Computed values

ordered CdSe0.5Te0.5 in I-42d, no. 122 was studied in r2SCAN (remark: without LO-TO splitting), where its highest phonon wavenumber at q = 0 (without LO–TO splitting) equals 179 cm-1.
Within r2SCAN, ordered PtI0.5Br1.5 in P1, no. 1 (-3% (001) biaxial strain, out-of-plane dimension fixed) is found to have an avg. NN distance r_NN of 2.468 Å, a min. I–1NN distance of 2.565 Å and a maximum first-shell I–neighbour separation r_max of 2.614 Å.